Simulation summary

formula & space group & case & method & remark & result \\
\hline
NpTe & Fm-3m & (110) surface, 4.3 Å film & PET-OMat-S (machine-learned potential) & - & E$_{surf}$ 0.7 J/m2 \\
titanium zinc nitride Ti$_3$Zn$_3$N & Fd$\bar{3}$m & boron at the nitrogen position (B$_{N}$), 1 out of 4 & HISS & - & density of states N(E) averaged over approximately E$_F$ ± 0.4 eV 0.500 states/eV per atom \\
intermetallic Ti$_2$CrCo & P4/mmm & - & PBEsol & - & stiffness matrix element C13 121.8 GPa; stiffness matrix element C33 319.0 GPa; stiffness matrix element C44 69.61 GPa; Poisson's ratio ν$_H$ in the Hill approximation 0.329; polycrystalline longitudinal elastic wave velocity v$_l$ 6.576 km/s; S-wave velocity of the polycrystalline material 3.319 km/s \\
ZrAu & P4/mmm & - & LDA & - & volume 19 Å³ per atom \\
La$_6$In$_2$CO & Fm$\bar{3}$m & - & PBEsol & - & density of states N(E) averaged over approximately E$_F$ ± 0.4 eV 0.593 states/eV per atom \\
FePO4 & C2221 & - & HSE06 & not the ground state & a-axis lattice constant 7.429 Å; cell length b 7.451 Å; length of lattice vector c 7.333 Å \\
CaBiO$_2$I & I4mm & (100)-oriented surface, slab thickness = 8.0 Å & HISS+SOC & - & valence band maximum below the vacuum level 6.0 eV \\
FeSeO$_3$F & P2$_1$/c & nitrogen at the oxygen position (N$_{O}$) (site 1 of 3), 1 out of 24 & LDA+U & not the ground state & cell spin magnetic moment 39 Bohr magnetons; maximum atom-resolved spin moment 4.152 Bohr magnetons \\
InGa$_7$Se$_4$S$_4$ & Pm & neutral selenium vacancy (V$_{Se}$) (site 2 of 4), 32-atom supercell, elemental reference states & HSE06+D3(BJ) & doubtful: it includes the strain energy of another functional's geometry & formation energy E$_f$ 3.4 eV \\
ordered In$_{0.2}$Ga$_{0.8}$As & Cm & (010)-oriented surface, slab thickness = 6.1 Å & PET-OMat-S (machine-learned potential) & - & E$_{surf}$ 0.5 J/m2 \\
Mn$_4$Pd$_8$MgInBi$_2$ & C2/m & - & r2SCAN & - & net magnetic moment μ 1.1 μB per atom \\
SnSi$_4$Ge$_4$C & Cm & - & PBEsol & doubtful: two programs disagree under PBEsol & enthalpy of mixing ΔH$_{mix}$ from the Cm end members SnSi$_8$C and SnGe$_8$C -19.54 meV per atom \\